{"compound": "rhombohedral Ga4Ir2Sc", "space_group": "R-3m", "method": "r2SCAN meta-GGA", "C_abs/V of a small sphere in water (400–700 nm) [μm²/μm³]": 17, "C_abs/V of a small sphere in water (700–1350 nm) [μm²/μm³]": 7.3}
{"compound": "ScCoCuIn", "space_group": "F-43m", "method": "r2SCAN meta-GGA", "plasma energy ħω_p [eV]": 3.66, "Fermi-surface rms average of vF [×10⁵ m/s]": 4.46, "product of electrical resistivity ρ and carrier mean free path λ [×10⁻¹⁶ Ω m²]": 17.6}
{"compound": "rhombohedral Ge2O3", "space_group": "R-3", "method": "r²SCAN+rVV10", "conduction-band effective mass parallel to the ab plane [mₑ]": 1.0, "conduction-band effective mass along c [mₑ]": 1.9}
{"compound": "CaScAu2", "space_group": "P4/mmm", "method": "r2SCAN meta-GGA", "resistivity–mean free path product along the worst axis [×10⁻¹⁶ Ω m²]": 11.5}